Calculated properties

Q: What does r2SCAN meta-GGA give for Ta3ReS6 (space group P63/mcm)?
A: The volume per atom is 17.2 A^3/atom.

Q: What does vdW-DF-cx give for AsTe (space group C2/m, no. 12)?
A: The volume per atom is 27.1 A^3/atom.

Task: estimate the r2SCAN+U+rVV10 result for MnZrBr$_{6}$ (space group R3, no. 146).
Answer: volume per atom 30.0 A^3/atom

Task: estimate the DFT (PBEsol) result for MnPt(CN)$_{3}$ (space group C2/m, no. 12).
Answer: volume per atom 14.6 A^3/atom

Q: What does r2SCAN meta-GGA give for Mn$_{3}$AsSe$_{2}$ (space group R3m, no. 160)?
A: The volume per atom is 19.2 A^3/atom.

Q: What does r2SCAN meta-GGA give for TlLa2CuO6 (space group P21/c)?
A: The volume per atom is 13.5 A^3/atom.

Task: estimate the r2SCANh result for Sr2BiScO6 (space group Fm-3m).
Answer: volume per atom 13.9 A^3/atom

Q: What does r2SCAN+U give for Mn2Fe3F15 (space group C2)?
A: The volume per atom is 12.7 A^3/atom.